Calculated properties

first intermediate in the cleavage of the Ti–O bond of the TiO2 cluster model Ti(OH)3-OTi(OH)3 by HCl in aqueous solution, 3 further explicit waters, etchant at 1 mol/L, its parts already together, a path on which the metal first binds the new group; at this point: with the bond whole and a new group other than water on the metal; B3LYP-D4/C-PCM; internuclear distance of the scissile Ti–O bond to the leaving group: 1.827 Å; Ti-Cl bond length (entering group): 2.423 Å; angle subtended at the central atom by the added group and the leaving group: 159 deg
the gas-phase protolysis TiF4 + H2O2 → Ti(OOH)F3 + HF; ωB97X-D3(BJ); Ti–O internuclear separation for the new bond in the first-listed product: 1.84 Å; Ti–O Mayer bond order in the first product (new bond): 1.23; q_Hirshfeld(Ti) in product 1: 0.73 e; H-F distance (new bond, second product): 0.93 Å; Mayer's bond order for the new hydrogen-fluorine bond in the second-listed product: 0.97
TS3 (Ti(OH)3-OTi(OH)3 + HCl, Ti–O cleavage path, TiO2 cluster model, aq.), 3 further explicit waters, etchant at 1 mol/L, its parts already together, a path on which the metal first binds the new group; at this point: Ti-O breaks; B3LYP-D4/C-PCM; internuclear distance of the scissile Ti–O bond to the leaving group: 2.877 Å; imag. freq. (abs. value): 77 cm⁻¹
intermediate 2 of the aqueous Ti(OH)3-OTi(OH)3 + H3PO4 reaction (Ti-O bond breaking, cluster model of TiO2), 3 further explicit waters, etchant at 1 mol/L, a path on which the metal first binds the new group; at this point: with the bond whole and a new group other than water on the metal; B3LYP-D4/C-PCM; internuclear distance of the scissile Ti–O bond to the leaving group: 1.793 Å
the first intermediate in the aqueous cleavage of the Ti-O bond of Ti(OH)3-OSi(OH)3 (a cluster model of a silicate of Ti) by HF with H3O⁺, 3 further explicit waters, etchant at 1 mol/L, its parts already together, a path on which the metal first binds the new group; at this point: with the bond whole and a new group other than water on the metal; B3LYP-D4/C-PCM; internuclear distance of the scissile Ti–O bond to the leaving group: 1.795 Å; Ti-F bond length (entering group): 1.829 Å; angle subtended at the central atom by the added group and the leaving group: 138 deg
second transition state of Ti-O bond breaking during aqueous etching of TiO2 with HF (modeled by the Ti(OH)2F-OTi(OH)3 cluster), 3 further explicit waters, etchant at 1 mol/L, a path on which the metal first binds the new group; at this point: H transfer; B3LYP-D4/C-PCM; internuclear distance of the scissile Ti–O bond to the leaving group: 2.027 Å; imag. freq. (abs. value): 731 cm⁻¹
the third intermediate in the aqueous cleavage of the Ti-O bond of Ti(OH)2F-OTi(OH)3 (a cluster model of TiO2) by H2O2 (keeping its O-O bond), 3 further explicit waters, etchant at 1 mol/L, a path on which the metal first binds the new group; at this point: with the bond whole and a new group other than water on the metal; B3LYP-D4/C-PCM; internuclear distance of the scissile Ti–O bond to the leaving group: 1.848 Å
the intermediate in the aqueous cleavage of the Ti-O bond of Ti(OH)3-OTi(OH)3 (a cluster model of TiO2) by Cl⁻, 3 further explicit waters, etchant at 1 mol/L, a path on which the metal first binds the new group; at this point: with the bond whole and a new group other than water on the metal; B3LYP-D4/C-PCM; internuclear distance of the scissile Ti–O bond to the leaving group: 2.034 Å; Ti-Cl bond length (entering group): 2.414 Å; angle subtended at the central atom by the added group and the leaving group: 152 deg
third transition state in the aqueous cleavage of the Ti-O bond of Ti(OH)2F-OTi(OH)3 (a cluster model of TiO2) by F⁻, 3 further explicit waters, etchant at 1 mol/L, a path on which the metal first binds the new group; at this point: Ti-O breaks; B3LYP-D4/C-PCM; internuclear distance of the scissile Ti–O bond to the leaving group: 2.898 Å; imag. freq. (abs. value): 88 cm⁻¹